Simulation summary

r²SCAN+D3(BJ) gives the molybdenum tin silicide MoSnSi (space group #153) (-3% biaxial strain in (0001), no Poisson relaxation) a calculated minimum direct energy gap of 0.621 eV. MACE-MPA-0+D3(BJ) (machine-learned potential) predicts that HfZrO4 (space group Cmmm) has an energy difference ΔE with respect to the Pmmn phase of 19.52 meV/atom. r2SCAN predicts that Cd2 Ge2 S1 Se1 Te2 (space group #25) has a formation energy from the elements of -0.31 eV atom⁻¹. LDA predicts that a sheet of SnGeO2 (remark: doubtful: it relaxed to a cell whose proportions differ from the given one's by over 8%) has an E_vac − E_CBM of 3.51 eV. rigid-ion Morse (force field) predicts that the zirconium titanium oxide ZrTi3O8 (space group #21) (-2.4% (100) biaxial strain) has a strain-induced change in total energy of 12.52 meV/atom and an average of the two in-plane principal stresses (tension taken as positive) of -7.047 GPa. PBEsol gives In2GaSb3 (space group P3m1) (-2% uniaxial strain along [0001]) a near-Fermi-level density of states (DOS, window half-width ≈ 0.2 eV) of 0.037 states/eV per atom, a strain-induced change in total energy of 3.118 meV/atom and an axial stress under uniaxial loading (tensile positive) of -1.466 GPa. PBE predicts that intermetallic Pd3AgSn (space group #160) has a formation energy from the elements of 0.05 eV atom⁻¹. PBE+D3 predicts that silica (space group #5) (remark: doubtful) has a reciprocal of the direction-averaged inverse hole effective mass of 3.829 m_e. PET-OMAD-S+D3(BJ) (machine-learned potential) predicts that Ga4 Se3 Te1 (space group #164) (ordered P-3m1 structure with 17% unlike-atom pairs) has an elastic stiffness constant C44 of 12.98 GPa and a VRH Poisson's ratio of 0.262. r2SCAN predicts that the cadmium zinc sulfide CdZnS2 (space group #156) (-1.2% (10-10) biaxial strain) has a reciprocal of the direction-averaged inverse hole effective mass of 0.582 m_e, a strain-induced change in total energy of 2.510 meV/atom and an average of the two in-plane principal stresses (tension taken as positive) of -1.323 GPa. LDA predicts that Ca2CdGeO5 (space group Pmm2) has a volume per atom of 18.9 Å^3/atom. optB86b-vdW gives the iron nickel boride Fe7NiB4 (space group #38) (P = 2.5 GPa) a near-Fermi-level density of states (DOS, window half-width ≈ 0.4 eV) of 0.812 states/eV per atom, an electron spin polarization in an energy window around EF of -16.98 % and a maximum atom-resolved spin moment of 1.987 Bohr magnetons. PET-OMAD-S+D3(BJ) (machine-learned potential) gives cubic barium titanate (space group #221) (+1% strain applied along the [110] axis) a strain-induced change in total energy of 1.124 meV/atom and an axial stress under uniaxial loading (tensile positive) of 2.906 GPa. As measured, unstrained La2Ti2O7 (P21) has an optical gap of 4.0 eV. HSEsol gives pyrochlore lanthanum dititanate (+2% (110) biaxial strain) a calculated VBM–CBM gap of 4.23 eV. PBE+D3 predicts that PbFCl-type BaFI has an electron effective mass m* of 0.48 m_e. RPBE gives the tungsten chromium nitride WCr7N8 (space group #156) (at the lattice parameters of WMo7N8) (remark: doubtful) a near-Fermi-level density of states (DOS, window half-width ≈ 0.4 eV) of 0.746 states/eV per atom.